DFT results

* amorphous MoO3 with an OH density of 4.1 nm⁻², as a model of native Mo oxide, tetrakis(dimethylamido)hafnium adsorbed on a full inhibitor layer of pyridine (bound by pyridine → C5H4N* + H*; 2.0 per nm²), surface cell area 1.46 nm², p = 10 Pa: transition-state theory on r2SCAN+rVV10 (remark: not checked against measurements; one patch of a glass that a learned potential made; with estimated vibrations) log10 of the equilibrium fractional coverage by the intact molecule at 250 °C, ignoring reactions -6.0
* methyl-terminated amorphous SiO2 with residual OH (2.8 Si-CH3 and 1.4 OH per nm²), a model of SiOCH, reaction O-[C3H9Si]* + TiI4 → O-TiI3* + [C3H9Si]I at a full inhibitor layer of (dimethylamino)trimethylsilane (bound by SiMe3(NMe2) + H* → SiC3H9* + C2H7N; 0.7 per nm²), 1.45 nm² surface unit cell: ωB97M-V//r2SCAN+rVV10 (remark: not checked against measurements; one patch of a glass that a learned potential made; the slab may have a lower form) apparent activation energy relative to the separated reactants 1.34 eV, E_a from the adsorbed state 2.06 eV, ΔE_r for forming the adsorbed products from the non-interacting reactants -0.68 eV, reaction energy between isolated reactants and isolated products -0.17 eV